Simulation summary

1. IrCu5 (R32), -2.25% biaxial strain in the (10-10) plane, other dimensions held: LDA density of states within about 0.2 eV of the Fermi level 0.443 states/eV per atom